Calculated properties

| Formula | Symmetry | Case | Functional | Remark | Computed lowest direct bandgap [eV] |
|---|---|---|---|---|---|
| Na2AgCl3 | No. 71 | -2% equibiaxial strain in (001) | r2SCAN | - | 3.692 |
| Ag2TeF6 | P-31m | - | HSE06 | - | 3.978 |
| Cs2SrMgBi2 | No. 115 | - | PBE0 | - | 1.769 |
| Cd4S3Se | No. 156 | - | TPSS | - | 0.919 |
| Ag2SnGeBr6 | No. 146 | -3% axial strain in the [0001] direction | DD-r2SCANH | - | 4.439 |
| MgCdHg2Te4 | Cm | - | PBEsol | doubtful: the gap is so narrow that the bands may be crossed or inverted | 0.071 |
| KNaOsO4 | No. 82 | - | HSE06 | - | 2.724 |
| KMg4Sb3 | No. 123 | - | LC-ωPBE | - | 5.498 |
| CaMg2S3 | No. 71 | - | r2SCAN+D4 | - | 3.881 |
| BeCd4Se3Te2 | Imm2 | at 3 GPa | DD-RSH-CAM | - | 1.821 |
| diamond-cubic germanium | No. 227 | - | HSE06 | - | 0.764 |
| Na2SrAsF | No. 123 | - | HSE06 | - | 1.325 |